Computed values

Q: What does r2SCAN give for tetragonal MoSi (P4/nmm, no. 129)?
A: The formation energy is -0.37 eV/atom.

Task: estimate the r2SCAN result for tetragonal TiVN (P4/nmm, no. 129).
Answer: formation energy -1.35 eV/atom

Q: What does r2SCAN+rVV10 give for tetragonal Cd5SeS4 (I-4m2, no. 119)?
A: The formation energy is -0.77 eV/atom.

Task: estimate the r2SCAN result for cubic Ti4CN3 (Pm-3m, no. 221).
Answer: formation energy -1.73 eV/atom

Q: What does r2SCAN give for orthorhombic HfNbGe (Pnma, no. 62)?
A: The formation energy is -0.70 eV/atom.

Q: What does r2SCAN give for tetragonal Ag8GaAl7S16 (I-4, no. 82)?
A: The formation energy is -0.88 eV/atom.

Task: estimate the r2SCANh result for monoclinic Ba15CaSn8O32 (Cm, no. 8).
Answer: formation energy -2.60 eV/atom

Q: What does r2SCAN give for rhombohedral Y16Zr15SnO56 (R-3m, no. 166)?
A: The formation energy is -3.73 eV/atom.

Q: What does r2SCAN give for orthorhombic IrZnIn (Pmmm, no. 47)?
A: The formation energy is -0.28 eV/atom.

Q: What does r2SCAN give for orthorhombic Sc3CP (Cmcm, no. 63)?
A: The formation energy is -1.05 eV/atom.

Q: What does r2SCAN give for rhombohedral EuTiAs2 (R-3m, no. 166)?
A: The formation energy is -1.24 eV/atom.

Q: What does r2SCAN give for orthorhombic Y2AlSe (Cmcm, no. 63)?
A: The formation energy is -1.30 eV/atom.

Q: What does r2SCAN+rVV10 give for monoclinic K2Nb3F9 (C2/m, no. 12)?
A: The formation energy is -3.06 eV/atom.

Task: estimate the r2SCAN+rVV10 result for orthorhombic lanthanum titanium trioxide (Pnma, no. 62).
Answer: formation energy -3.59 eV/atom

Task: estimate the r2SCANh result for Y7RhNb8O32 (C2) (no spin).
Answer: formation energy -3.27 eV/atom

Task: estimate the r2SCAN+rVV10 result for rhombohedral NaInS2 (R-3m, no. 166).
Answer: formation energy -1.12 eV/atom

Task: estimate the r2SCAN result for Ni2FeSe4 (C2/m).
Answer: formation energy -0.34 eV/atom

Task: estimate the HSE06 result for α-zirconium tungstate.
Answer: formation energy -2.52 eV/atom

Task: estimate the r2SCAN result for tetragonal Cu2BeGeTe4 (I-4, no. 82).
Answer: formation energy -0.20 eV/atom

Task: estimate the r2SCAN result for CaMnGe (P4/nmm).
Answer: formation energy -0.63 eV/atom

Q: What does r2SCAN give for trigonal LiYAg2Sb2 (P-3m1, no. 164)?
A: The formation energy is -0.61 eV/atom.

Task: estimate the r2SCAN+rVV10 result for tetragonal ThMo2Ge2C (P4/mbm, no. 127).
Answer: formation energy -0.48 eV/atom

Q: What does r2SCAN give for orthorhombic PrRh2Pb (Pmma, no. 51)?
A: The formation energy is -0.57 eV/atom.

Q: What does r2SCAN+rVV10 give for trigonal In2Te (P-3m1, no. 164)?
A: The formation energy is -0.27 eV/atom.
As measured, In2Te (phase not stated) has a formation enthalpy of -19.1 kcal/mol (298 K).

Task: estimate the r2SCAN result for cubic SrMg3Zn12S16 (I-43m, no. 217).
Answer: formation energy -1.14 eV/atom

Q: What does r2SCAN give for URh3B (Pm-3m)?
A: The formation energy is -0.69 eV/atom.

Q: What does r2SCAN give for Cu3SbSe4 (I-42m)?
A: The formation energy is -0.23 eV/atom.
Experimentally, Cu3SbSe4 (I-42m) has a formation enthalpy of -178.6 kJ/mol (298 K, EMF).

Task: estimate the r2SCAN result for tetragonal PrMgGe (P4/nmm, no. 129).
Answer: formation energy -0.69 eV/atom

Task: estimate the r2SCAN+rVV10 result for rhombohedral stannous telluride.
Answer: formation energy -0.28 eV/atom
As measured, SnTe (NaCl structure (B1), Fm-3m) has a formation enthalpy of -0.317 eV/atom (298 K).

Q: What does HSE06 give for arcanite (dipotassium sulfate)?
A: The formation energy is -1.94 eV/atom.
In the lab, it shows a formation enthalpy of -1437.8 kJ/mol (arcanite, 298 K).

Task: estimate the HSEsol result for triclinic Sr8Ta15PO48 (P1, no. 1).
Answer: formation energy -3.14 eV/atom

Task: estimate the r2SCAN result for ScNi4Sn (F-43m).
Answer: formation energy -0.38 eV/atom